DFT results

## bare monoclinic HfO2(001), C atom (in C3H7O; bonded to H, O and 2 C) of reacted iPrOH (split into C3H7O (on Hf) and H (on O)), coverage 0.95 per nm²
PBEsol ΔSCF on r²SCAN+rVV10 geometries results
remark: not checked against measurements; the surface is metastable, as it has a lower form; other products may be lower
C 1s ΔBE relative to C bonded to H, O and 2 C in gaseous isopropyl alcohol: -0.48 eV

## α-cristobalite SiO2(101) with 4.9 single silanols per nm², C atom (bonded to H, 2 C and Sc; C-C 1.41 Å, C-Sc 2.49 Å; one of 10 alike) of intact adsorbed ScCp3, coverage 0.61 per nm²
PBEsol ΔSCF on r²SCAN+rVV10 geometries results
remark: not checked against measurements; partly dissociated, with a bond stretched by over 18%
core-level C 1s binding-energy shift (relative to C bonded to H, 2 C and Sc in gaseous ScCp3): -0.33 eV

## bare β-Si3N4(10-10), C atom (in C2H3O2; bonded to 2 O and C) of reacted acetic acid (split into C2H3O2 (on Si) and H (on N)), coverage 0.76 per nm²
r²SCAN ΔSCF on r²SCAN+rVV10 geometries results
remark: not checked against measurements; other products may be lower; less sure, as electrons probably drifted into a level that the hole pulls down
C 1s XPS chemical shift referenced to the C atom bonded to C and 2 O in the free AcOH molecule: -0.59 eV
relaxation contribution to the C 1s chemical shift, referenced to carbon bonded to 2 O and one C in the free AcOH molecule: -3.97 eV

## SiO₂/4H-SiC(1-100) stack, C atom (bonded to 1 H at 1.10 Å and 3 Si at 1.89 Å; bonded to the added H; 3.0 Å into the 4H-SiC from the interface) at interstitial H (charge +1; 2.1 Å into the 4H-SiC from the interface) in a stack
r²SCAN ΔSCF on HSE06 geometries results
remark: atoms' shifts narrowly missed their lab check; one small model of the interface
ΔBE (C 1s, same atom, with defect minus without): 1.13 eV

## chlorinated α-Al₂O₃(0001) surface holding 5.1 bridging OH and 5.1 terminal Cl per nm², C atom (in C9H24HfN3; bonded to 2 H, N and C; one of 3 alike) of the adsorbed product of the step O-H* + Hf(NEtMe)4 → O-Hf(NEtMe)3* + HNEtMe, areal coverage of 0.73 per square nanometer
PBEsol ΔSCF on r²SCAN+rVV10 geometries results
remark: not checked against measurements; the product may have lower forms
carbon 1s core-electron binding energy shift (ΔCEBE) from C bonded to 2 H, N and C in gaseous tetrakis(ethylmethylamino)hafnium: 1.38 eV

## 4H-SiC (P63mc), Mg on Si's site next to P on Si's site, 4H polytype, charge -1, on the Si site with 4 C at 1.88 to 1.89 Å, atom: C with 1 P at 1.73 Å, 2 Si at 1.85 to 1.86 Å and 1 Mg at 2.11 Å, 1.7 Å from the defect
r²SCAN ΔSCF results
remark: such values missed their lab check
C 1s binding energy shift with respect to the corresponding site in the pristine bulk: -0.76 eV
C 1s core-level binding energy shift relative to the average over C sites in the perfect crystal: -0.78 eV
initial-state contribution to the C 1s core-level shift relative to the same site in the perfect crystal: -0.75 eV
core-hole screening component of the carbon 1s XPS chemical shift vs. the same crystallographic site in the defect-free crystal: -0.01 eV

## Si(100)-(2×1), with one NH2 and one H on each dimer, and every NH2 on the same side of the row, C atom (in C5H2F6O2; bonded to H and 2 C) of reacted hexafluoroacetylacetone (enol) (inserted into a surface Si-Si bond), coverage 0.85 per nm²
r²SCAN ΔSCF on r²SCAN+rVV10 geometries results
remark: not checked against measurements; other products may be lower
C 1s BE shift from C bonded to H and 2 C in Hhfac vapor: -2.68 eV
initial-state part of the C 1s shift (relative to C bonded to H and 2 C in gaseous Hhfac): -0.94 eV
final-state (screening) part of the C 1s shift (relative to C bonded to H and 2 C in gaseous Hhfac): -1.74 eV